Simulation summary

At the PBEsol ΔSCF on HSE06 geometries level, an Al atom (bonded to 4 O at 1.86 to 2.05 Å; 1.7 Å from the defect's centre; 4.1 Å into the amorphous Al2O3 from the interface at the Ga face (0001) of GaN) at an O vacancy (charge 0; 3.6 Å into the amorphous Al2O3 from the interface at the Ga face (0001) of GaN) in a stack of Al2O3/GaN(0001) stack (remark: atoms' shifts narrowly missed their lab check; one small model of the interface; the glass has partly ordered; the frozen core made Al's shifts 12% off in test molecules) shows an Al 2p core-level shift with respect to the mean binding energy in the interior of a-Al2O3 without the defect of -0.82 eV, an Al 2p initial-state shift with respect to the average binding energy in the interior of the amorphous Al2O3 without the defect of -0.13 eV and an Al 2p binding energy shift arising from final-state effects, relative to the average line inside the amorphous Al2O3 in the absence of the defect of -0.69 eV. According to r2SCAN ΔSCF, the C_O-Ge_Al associate in alpha-Al2O3 (R-3c, #167) (charge -1, atom: Al with 1 C at 1.86 Å and 5 O at 1.88 to 2.06 Å, 1.9 Å from the defect) (remark: such values missed their lab check, which had only other elements) has an Al 2p BE shift vs. pristine crystal of -1.68 eV, an initial-state contribution to the Al 2p core-level shift relative to the perfect crystal of -1.42 eV and a core-hole screening component of the aluminum 2p XPS chemical shift vs. the defect-free crystal of -0.26 eV.